Calculated properties

Compound & Symmetry & System & Theory & Remark & Result \\
\hline
Al$_2$C$_2$FeV$_3$ & P3m1, No. 156 & (0001) biaxial strain, ε$_∥$ = +2%, ε$_⊥$ = 0 & r2SCAN meta-GGA & - & density of states within about 0.2 eV of the Fermi energy 0.457 states/eV per atom; spin polarization around the Fermi energy -25.02 %; maximum site-projected spin moment 2.042 μ_B; elastic strain energy 11.28 meV/atom; mean biaxial stress (tension positive) 7.614 GPa \\
Al$_2$Mg$_6$Sr & P4/mmm, No. 123 & (001) biaxial strain, ε$_∥$ = +1.5%, ε$_⊥$ = 0 & vdW-DF-cx & doubtful & density of states within about 0.2 eV of the Fermi energy 0.393 states/eV per atom \\
C$_2$GaGeMo$_4$ & P$\bar{6}$m2, No. 187 & uniaxial strain ∥ [0001]: -1.5% & DFT-LDA & - & density of states within about 0.2 eV of the Fermi energy 0.529 states/eV per atom \\
CoNi2CuSn4 & P3m1 & - & r2SCAN+rVV10 & - & density of states within about 0.2 eV of the Fermi energy 0.548 states/eV per atom \\
C$_5$HfSi$_3$W & P3m1, No. 156 & - & r2SCAN meta-GGA & - & density of states within about 0.2 eV of the Fermi energy 0.307 states/eV per atom \\
AlRh$_2$Ta & P4/mmm, No. 123 & uniaxially strained by -3% along [110], zero transverse strain & LAK & - & density of states within about 0.2 eV of the Fermi energy 0.434 states/eV per atom; ⟨v$_F$⟩ 6.698 10⁵ m/s \\
Co$_5$Ta$_3$ & Cmmm, No. 65 & under 8 GPa pressure & DFT (PBEsol) & - & density of states within about 0.2 eV of the Fermi energy 0.891 states/eV per atom \\
ordered Zn$_{0.5}$Cd$_{0.5}$S$_{0.75}$Se$_{0.25}$ & P4/mmm, No. 123 & - & HSE06 hybrid DFT & - & density of states within about 0.2 eV of the Fermi energy 0.030 states/eV per atom \\